First-principles data

With r²SCANh, we obtain for Ba1 Mo3 O10 in P2₁/c, monoclinic a static ε_r of 21.7. With r2SCAN meta-GGA, we obtain for ScMgGa2 in P4/mmm a calculated density of 4.83 g/cm^3, a formation energy ΔE_cp relative to the most competing phases of -14 meV/atom, an E_coh of 3.35 eV/atom and a N(E_F) of 0.27 per eV per atom. Calculations on stannite-type CuZn₂GaSe₄ with r²SCAN+rVV10 yield an a-axis lattice thermal conductivity at room temperature (r2SCAN, phonon BTE) of 10.01 W m-1 K-1, a phonon thermal conductivity along b at room temperature from r²SCAN Boltzmann transport calculations of 10.01 W m-1 K-1, a κ_ph ∥ c (300 K, BTE, r2SCAN) of 10.91 W m-1 K-1, a κ-weighted median phonon MFP (r2SCAN, BTE, 300 K) of 168.4 nm, an isotope-pure κ_ph at room temperature, averaged over directions (BTE, r2SCAN) of 10.50 W m-1 K-1 and a Γ_4ph/Γ_total of heat-carrying phonons at room temperature (r2SCAN, BTE) of 13.7 %. Calculations on the (100) surface of Sr2ZnGe2OS6 in P-421m with r²SCAN+rVV10 yield a surface energy σ of 0.76 J/m^2.